DFT results

Q: What does r²SCAN give for MnFe$_2$Ge$_2$ [Pmma, #51]?
A: The number of electrons in occupied 4p states per Ge atom is 3.1 and the germanium 4p band centre (filled states only, Fermi level at zero) is -3.75 eV.

Task: estimate the r²SCAN result for Y$_2$Rh$_4$Ge$_3$ [Cmce, #64].
Answer: number of electrons in occupied 4p states per Ge atom 2.8 and germanium 4p band centre (filled states only, Fermi level at zero) -3.94 eV

Q: What does r²SCAN give for Ba$_9$In$_4$N [I4/m, #87]?
A: The number of electrons in occupied 2p states per N atom is 4.7 and the nitrogen 2p band centre (filled states only, Fermi level at zero) is -1.63 eV.

Task: estimate the r²SCAN result for La3Zn2Ga9 [Immm].
Answer: number of electrons in occupied 4s states per Ga atom 1.1, gallium 4s band centre (filled states only, Fermi level at zero) -6.49 eV, number of electrons in occupied 4p states per Ga atom 2.1 and gallium 4p band centre (filled states only, Fermi level at zero) -3.22 eV